solution-phase reaction HF + SiH$_2$(OH)(SbH$_2$) → SiH$_2$F(OH) + SbH$_3$ (solvent: water), 1 M undissociated species in pure water, implicit solvent only | r²SCAN-D4/SMD//B3LYP-D4 (remark: checked against only a few measurements; the continuum hydrates HF too weakly) | Gibbs energy of reaction at 25 °C -116.6 kJ/mol
gallium(III) nitride (GaN), Si-vacancy pair (SiGa–VGa), charge -1, spin 1/2, about C1 symmetry, nucleus: Si with 4 N at 1.69 to 1.81 Å, part of the defect, 5.15 Å from the atom with the most spin | PBEsol on HSE06 geometries | net spin on the atom (in its Voronoi cell) 0.000 electrons
gas-phase reaction BiH2(OiPr) → BiH2(OH) + propene | r²SCAN-D4//PBE0-D3(BJ) (remark: not checked against measurements) | reaction enthalpy at 298 K 67.9 kJ/mol
gallium(III) phosphide (GaP), Cl incorporated on the P sublattice (ClP), q = +2, defect density 1×10²⁰ cm⁻³, without phonon-carrier scattering | PBEsol (partly with r²SCAN force constants) + T-matrix and Boltzmann transport (remark: the same calculation in r2SCAN missed its lab check on dopants that give free carriers; the defect's scattering is probably a little low) | reduction of the lattice thermal conductivity at 300 K 63 % | added thermal resistivity at 300 K 18 m K/kW
amorphous In-Zn mixed oxide with a molar In-to-Zn ratio of 1:1, O atom (bonded to 4 In at 2.11 to 2.46 Å), pristine, quenched model 3 | DFT (r2SCAN) (remark: such values missed their lab check; a learned potential made the glass) | quadrupole coupling C_Q of ¹⁷O 2.65 MHz | field-gradient asymmetry η 0.72
ScAl$_7$N$_8$ in No. 8, Si incorporated on the N sublattice (SiN), alloy with ordered site occupancy, 2a crystallographic site with 4 adjacent aluminum atoms, 1.94 Å away on average | hybrid DFT (HSE06) (remark: not checked against measurements) | highest stable charge 5 e | lowest stable charge -1 e
H interstitial at the (103)[010] symmetric tilt GB in C11b WSi$_2$, one segregated atom for every 1.00 nm² of boundary | RPBE (remark: not checked against measurements) | segregation energy from an interstitial site in bulk WSi2 (negative if bound) (most stable site) -0.19 eV
cyclo[C(CH)CHCHCHCHCH] adsorbed on Mo(110) | RPBE//rev-vdW-DF2 (remark: the same calculation in rev-vdW-DF2 missed its lab check) | formation energy (against CH4(g) and H2(g)) 7.46 eV
Si(110):H, reaction GeH4(g) + H* → GeH3* + H2(g) (exchange with a surface group; the molecule's Ge atom gives one of its own H atoms to the leaving group, and takes the surface's) at a surface Si atom, in-plane supercell area 1.25 nm² | HSE06-D3(BJ)//r²SCAN+rVV10 (remark: not checked against measurements) | adsorption energy before reaction (negative if bound) -0.22 eV | reaction energy (from the separated reactants to the separated products) -0.33 eV | reaction energy (from the separated reactants to the adsorbed products, before desorption) -0.38 eV | desorption energy of the gaseous product 0.05 eV
zinc-blende InSb in F-43m, Cr on In's site, with the pure elements as reservoirs | r²SCAN+rVV10 with HSE06 band edges (remark: an unsure finite-size correction; not checked against measurements) | formation energy with Fermi level in mid gap 1.53 eV | most stable charge with Fermi level in mid gap 0.00 e
electron-impact ion-pair formation from gas-phase W(OH)3 yielding W(OH)2⁺ and OH⁻ | ωB97M-V//ωB97X-D3(BJ) (remark: not checked against measurements; a ground state's spin is unsure) | thermochemical threshold energy at 0 K 9.60 eV
CaPd$_2$P$_2$ in No. 139 | r²SCAN + Boltzmann transport (remark: this method missed its lab check) | electron mean free path at 295 K, as ρλ over the phonon-limited resistivity (along a) 5.23 nm | electron mean free path at 295 K, as ρλ over the phonon-limited resistivity (along c) 8.29 nm | current-weighted electron mean free path at 295 K (along a) 6.49 nm | current-weighted electron mean free path at 295 K (along c) 8.86 nm
the aqueous cleavage of the Si-Si bond of SiH2(OH)-Si(GeH3)3 (a cluster model of SiGe) by HF, 3 further explicit waters, etchant at 1 mol/L, an alternative to the lowest path found, associative path | PBE0-D3(BJ)/SMD//B3LYP-D4 (remark: this method missed its lab check) | Gibbs energy barrier at 25 °C (largest rise from the reactants or any minimum reached first) 75.1 kJ/mol
β-Ga$_2$O$_3$ (112) twin boundary | DFT (r2SCAN) | radius of the largest interstitial hole, to the nearest nucleus 2.30 Å
bare Cu(111) slab, surface Cu atom (bonded to 9 Cu, and to C of the adsorbate; 0.1 Å above the adsorbate-free surface's top heavy atom; one of 3 alike) beside intact adsorbed CH2, surface coverage 1.14 nm⁻² | r²SCAN ΔSCF on r²SCAN+rVV10 geometries | core-level Cu 2p3/2 binding energy (from the Fermi level, calibrated to one measured line) 932.71 eV | core-level Cu 2p3/2 binding-energy shift (relative to the substrate's own line) -0.09 eV | initial-state part of the Cu 2p3/2 shift (relative to the substrate's own line) 0.06 eV | final-state (screening) part of the Cu 2p3/2 shift (relative to the substrate's own line) -0.15 eV
hydroxylated m-HfO$_2$($\bar{1}$11) slab with 2.3 singly coordinated and 2.3 bridge-bonded OH groups per nm² of surface, C atom (in C2H7HfO3; bonded to 3 H and O; one of 2 alike) of the adsorbed product of the step O-Hf(OMe)3* + H2O → O-Hf(OH)(OMe)2* + MeOH (earlier: Hf(OMe)4 monomer binds at O-H and loses OMe as MeOH), surface coverage 0.76 nm⁻² | PBEsol ΔSCF on r²SCAN+rVV10 geometries (remark: not checked against measurements; the product may have lower forms) | core-level C 1s binding-energy shift (relative to C bonded to 3 H and O in gaseous Hf(OMe)4) -0.78 eV
a 4-atom Sb cluster on monolayer WS2, lowest heaped or upright form | r²SCAN+rVV10 | shortest Sb-Sb distance within the cluster 2.82 Å | shortest distance to a surface S atom 3.81 Å | net Bader charge on the cluster 0.10 e | net Hirshfeld spin moment on the cluster 0.0 μB | adhesion energy against the free cluster frozen in this shape (positive if bound) 0.57 eV
C$_2$H$_2$* on Si-terminated t-MoSi$_2$(112) | rev-vdW-DF2 | zero-point energy change on adsorption 0.1 eV | net Bader charge on the adsorbate -1.70 e | work function change on adsorption (one adsorbate per 1.24 nm²) -0.18 eV | highest harmonic wavenumber of the adsorbate 3020 cm-1
TiCl$_4$ on θ = 0.25 ML O (fcc hollows, 2×2) on Ir(111), molecular adsorption, coverage 0.98 nm⁻² | vdW-DF2 | shortest bond from adsorbate Ti to surface O 1.98 Å
surface reaction Ru(cyclo[CCHCHCHCH])_ads → Ru_ads + cyclo[CCHCHCHCH]_ads on Ru(10$\bar{1}$5) | harmonic transition-state theory on RPBE//rev-vdW-DF2 | log10 of the forward rate constant in s⁻¹ (200 °C) 4.6 | log10 of the forward rate constant in s⁻¹ (300 °C) 6.0 | log10 of the forward rate constant in s⁻¹ (400 °C) 7.1 | log10 of the backward rate constant in s⁻¹ (300 °C, per site at unit coverages) 7.0
gaseous AlH3(C2H4), name: (ethylene)trihydridoaluminium | ωB97M-V without VV10//ωB97X-D3(BJ) | dipole moment 2.83 D
the reaction SiH3N(CH3)2* → SiH2N(CH3)2* + H* on Si-terminated CoSi2(111) precovered with 16.1 Si per nm², 1.12 nm² cell | RPBE//rev-vdW-DF2 (remark: the clean surface was searched harder than the layer; the clean surface's value is doubtful; it binds differently on the clean surface) | energy of the transition state less that on the clean surface, both relative to the gas 0.28 eV
the gas-phase dissociative ionization e⁻ + SiH2(nBu) → SiH(nBu) + H⁺ + 2 e⁻ | ωB97M-V//ωB97X-D3(BJ) (remark: not checked against measurements) | thermochemical threshold energy at 0 K 16.16 eV
gas-phase reaction CH3NCHC(CH2)OH → CH3NCHCCH + H2O | r²SCAN+rVV10//PBE0-D3(BJ) (remark: not checked against measurements) | reaction enthalpy at 298 K 177.2 kJ/mol
Mo(NH$_3$)I* → Mo(NH$_3$)* + I* on the Mo/N-terminated β-Mo$_2$N(001) surface | rev-vdW-DF2 | Mo-I distance in the transition state (breaking bond) 3.19 Å | magnitude of the transition state's imaginary frequency (rigid slab) 26 cm-1 | net Bader charge on the adsorbate in the transition state -0.13 e | zero-point correction to the forward barrier 0.00 eV
β-trisilicon tetranitride in No. 176, Ti-H pair (Ti$_\text{Si}$–H$_\text{i}$), charge -1, atom: Si with 4 N at 1.65 to 1.74 Å, 3.0 Å from the defect | HSE06 ΔSCF on r²SCAN geometries (remark: such values missed their lab check; the frozen core may make Si's shifts 10 to 20% too large) | core-level Si 2p binding-energy shift (relative to the perfect crystal) -1.00 eV
bare Co(0001), C atom (bonded to H, O and 2 C) of intact adsorbed iPrOH, coverage 1.19 per nm² | PBEsol ΔSCF on r²SCAN+rVV10 geometries (remark: not checked against measurements) | core-level C 1s binding-energy shift (relative to C bonded to H, O and 2 C in gaseous iPrOH, after adding the adsorbate-free surface's work function) -0.90 eV
gaseous Ag(OH)⁻, doublet, anion of: hydroxosilver | ωB97X-D3(BJ) | zero-point energy 0.299 eV
a-In-Ga-Zn-O (In:Ga:Zn = 4:2:3) containing an H_i defect, simulation cell of 168 atoms, sample ID 4, Fermi level at the conduction band bottom, energies vs. ½H$_2$ | HISS (remark: a learned potential made the glass; the activation energy is too high, to judge by measurements) | lowest formation energy plus long-range migration barrier (charge +1) 0.61 eV
gaseous ZnMe2(thf), name: dimethyl(tetrahydrofuran)zinc | ωB97M-V without VV10//ωB97X-D3(BJ) | dipole moment 3.29 D
W(110) (clean surface), reaction [C8H20NSi]* + HfCp(NMe2)3 → NMe2* + [C8H20NSi]Hf(C5H5)(NMe2)2* (HfCp(NMe2)3 = (cyclopentadienyl)tris(dimethylamido)hafnium) at a full inhibitor layer of butyl(dimethylamino)dimethylsilane (bound by SiMe2(nBu)(NMe2) → SiC8H20N* + ½ H2; 2.0 per nm²), less one molecule per cell,, in-plane cell area 1.48 nm² | r²SCAN+rVV10 | Bader charge of the reacting W atom at the transition state 0.42 e | Bader charge of the reacting Hf atom at the transition state 2.22 e
Ir single atom on freestanding graphene with a V$_6$ hole (one C6 ring removed) edged by 6 substitutional O atoms | rev-vdW-DF2 on r²SCAN+rVV10 geometries (remark: not checked against measurements; assumes that the spin changes freely; a lower state that displaces an atom of the sheet isn't counted) | barrier to pass through the sheet from its deepest site 2.19 eV